Computed values

amorphous Al2O3 with 7.2 OH per nm², reaction O-H* + MoO2Cl2 → O-MoO2Cl* + HCl at a full inhibitor layer of ethanethiol (bound by EtSH + OH* → C2H5S* + H2O; 4.5 per nm²), less one molecule per cell,, 1.11 nm² cell, gas at 10 Pa by transition-state theory on rev-vdW-DF2//r2SCAN+rVV10 (remark: not checked against measurements; one patch of a glass that a learned potential made; the slab has a lower form; with estimated vibrations) → log10 of the net rate per site in s⁻¹, ignoring competing reactions (250 °C) 3.2, log10 of the net rate per site in s⁻¹, ignoring competing reactions (400 °C) 2.2, log10 of the net rate per site in s⁻¹, ignoring competing reactions (550 °C) 1.7
amorphous SiO2 with 4.1 OH per nm², reaction O-H* + Ru(C6H6)(chd) → O-Ru(C6H6)(chd·H)* (Ru(C6H6)(chd) = (benzene)(1,3-cyclohexadiene)ruthenium) at a full inhibitor layer of (dimethylamino)trimethylsilane (bound by SiMe3(NMe2) + H* → SiC3H9* + C2H7N; 2.8 per nm²), 1.45 nm² cell, gas at 10 Pa by transition-state theory on rev-vdW-DF2//r2SCAN+rVV10 (remark: not checked against measurements; a spectator ligand has slipped on or left its metal; one patch of a glass that a learned potential made; the product can fall back, so it assumes a further step that takes 1 s; the slab has a lower form; with estimated vibrations) → log10 of the net rate per site in s⁻¹, ignoring competing reactions (150 °C) -47.4, log10 of the net rate per site in s⁻¹, ignoring competing reactions (250 °C) -41.3, log10 of the net rate per site in s⁻¹, ignoring competing reactions (350 °C) -37.1